Computed values

Within one-shot HSE06 on r²SCAN+rVV10 orbitals and geometries, a Pca2_1 HfO2 (111) slab in vacuum (5 cation layers) (polar c axis, 1×2 supercell, 3 F⁻ adsorbed on the positive surface and as many O replaced by F on the negative surface per 90 Å² cell) (remark: not checked against measurements; the k-mesh can miss a band edge) is found to have an ionisation energy (polarization's positive face) of 7.81 eV, an ionisation energy (polarization's negative face) of 7.09 eV, an electron affinity (polarization's positive face) of 2.30 eV, an electron affinity (polarization's negative face) of 1.58 eV and a calculated band gap (counting any surface states) of 5.50 eV.

Within one-shot HSE06 on r²SCAN+rVV10 orbitals and geometries, a Pca2_1 ZrO2 (110) slab in vacuum (8 cation layers) (polar axis ∥ c, adsorbate-free) (remark: this method missed its lab check; the k-mesh can miss a band edge) is found to have an ionisation energy (from the bulk band edge, mean of both faces) of 6.85 eV.

Within r²SCAN+rVV10, a free-standing (111) film of 4 cation layers cut from polar orthorhombic (Pca21) Hf0.5Zr0.5O2 (polar axis c, Hf and Zr in alternate planes, 1×2 cell, with 1 × (O²⁻ added on the positive face and O²⁻ taken off on the negative face) per 91 Å² cell) (remark: not checked against measurements; the k-mesh can miss a band edge) is found to have an ionisation energy (polarization's positive face) of 7.02 eV, an ionisation energy (polarization's negative face) of 6.84 eV, an electron affinity (polarization's positive face) of 2.80 eV, an electron affinity (polarization's negative face) of 2.62 eV and a calculated band gap (counting any surface states) of 4.22 eV.

a substrate-free film with 10 layers of cations cut parallel to (-201) from a theta-phase Al2O3 crystal (C2/m) (11.8 x 2.9 x 5.6 Å reference cell for hkl, uncovered surfaces) was studied in r²SCAN+rVV10 (remark: the same calculation in HSE06 missed its lab check; the k-mesh can miss a band edge), where its ionisation energy (from the bulk band edge, mean of both faces) equals 8.36 eV.